compound & space group & case & functional & electron work function [eV] \\
\hline
C15 ZrCo2 & Fd-3m & (331) surface & r2SCAN & 3.91 \\
NaSr3 & Pm-3m & (111) surface & r2SCAN & 2.73 \\
(109)-oriented Fe$_{4}$Ni$_{5}$ surface & I4/mmm & - & r2SCAN & 4.91 \\
(121)-oriented Zr$_{5}$Ni$_{4}$Al surface & P4/m & spin polarization neglected & r2SCAN & 3.80 \\
(311)-oriented ScFe$_{2}$ surface & Fd$\bar{3}$m & - & r2SCAN & 3.68 \\
(114)-oriented La$_{4}$Al$_{3}$O$_{10}$ surface & I4/mmm & - & PBEsol & 3.18 \\
(310)-oriented YPd$_{3}$Se$_{4}$ surface & Pm$\bar{3}$n & - & r2SCAN & 5.13 \\
(11$\bar{2}$0)-oriented Li$_{3}$ScIn$_{4}$ surface & R$\bar{3}$m & - & r2SCAN & 3.86 \\
(110)-oriented LaAlGe surface & I4$_{1}$md & - & r2SCAN & 3.59 \\
(215)-oriented Ti$_{4}$NbCo$_{5}$ surface & P4/mmm & - & r2SCAN & 3.73 \\
YZrB4 & P6/mmm & (0001) surface & r2SCAN & 3.12 \\
(041)-oriented Ca$_{3}$ZnAl surface & Cmcm & - & r2SCAN+rVV10 & 2.65 \\